Simulation summary

## HfW2RuO8 [Cmm2], (010) surface, 3.4 Å film
r2SCAN+rVV10 results
electron affinity: 6.64 eV